When a (010)-oriented surface of monoclinic intermetallic SrCaAg (C2/m, monoclinic) (8.7 Å thick film) is calculated with DFT-PBEsol, the workfunction is 2.9 eV.
We ran DFT-PBEsol on a (11-20)-oriented surface of hexagonal C2GeHf4P (P-6m2, hexagonal) (8.3 Å thick film) and found that its workfunction is 3.7 eV.
When a (11-20)-oriented surface of rhombohedral yttrium scandium nitride (YSc2N) (R-3m, rhombohedral) (6.5 Å thick film) is calculated with DFT (LDA), the workfunction is 2.4 eV.
We ran r²SCAN+rVV10 on a (10-10)-oriented surface of D019 Ni3Sn (4.5 Å thick film) and found that its workfunction is 4.7 eV.
When a (010)-oriented surface of monoclinic ruthenium tin selenide (RuSnSe) (P2_1/c, monoclinic) (9.4 Å thick film) is calculated with DFT-r2SCAN, the workfunction is 4.5 eV.
When a (10-10)-oriented surface of hexagonal rhodium nickel phosphide (RhNiP) (P-62m, hexagonal) (5.1 Å thick film) is calculated with optB88-vdW, the workfunction is 5.0 eV.
We ran SOGGA on a (10-10)-oriented surface of trigonal rubidium lithium titanium chloride (Rb2LiTiCl6) (P-3m1, trigonal) (18.1 Å thick film) and found that its workfunction is 3.3 eV.
We ran DFT-PBEsol on a (110)-oriented surface of tetragonal intermetallic LaSc2Al3 (P4/mmm, tetragonal) (9.8 Å thick film) and found that its workfunction is 3.2 eV.
When a (110)-oriented surface of tetragonal intermetallic Pt3Pd2 (I4/mmm, tetragonal) (7.8 Å thick film) is calculated with DFT-HSE06, the workfunction is 5.4 eV.
When a (11-20)-oriented surface of NiAs-type scandium monotelluride (10.1 Å thick film) is calculated with r²SCAN+SOC, the workfunction is 3.3 eV.
When a (100)-oriented surface of monoclinic intermetallic Pd5Ag2 (C2/c, monoclinic) (12.3 Å thick film) is calculated with DFT-r2SCAN, the workfunction is 4.8 eV.
When the (10-10) surface of MgLaAu4Zn2 (R-3m) (3.9 Å film) is calculated with r²SCAN+SOC, the workfunction is 4.1 eV.